Cr2 Lu1 Na1 O8 in #119
functional: r2SCAN
density ρ: 4.67 g/cm³
energy relative to the most stable decomposition products: -37 meV atom⁻¹
cohesive energy per atom: 5.29 eV per atom

Mo2 Na1 O6 in #63
functional: r2SCAN
magnetic moment: 0.0 μ_B/atom